Cr2Mn3 [I4/mmm] by r2SCAN+rVV10 (remark: the magnetic order is undecided) → total magnetic moment per atom 0.86 μB/atom
AlSi3N5 [Pna21] by r2SCAN → ΔH_f -1.31 eV atom⁻¹
WBO4 [I41/a] by r2SCAN+U → G-modulus 186 GPa, Young's modulus (Y) 477 GPa
RuWO5 [C2/m] by r2SCAN+rVV10 (remark: the magnetic order is undecided) → total magnetic moment per atom 0.05 μB/atom
In5AlO4 [R-3m] by r2SCAN → calculated density 6.84 g cm⁻³, ΔE vs. competing phases 203 meV atom⁻¹, energy of cohesion 4.09 eV atom⁻¹, total DOS at the Fermi energy 0.15 per eV per atom
V2MoO5 [P2/c] by r2SCAN+U → calculated density 5.27 g cm⁻³, ΔE vs. competing phases 15 meV atom⁻¹
Ni3HfO5 [Pc] by r2SCAN+U → calculated energy gap 3.52 eV
K3Li2Ti2F11 [C2/m] by r2SCAN+U → K_0 52 GPa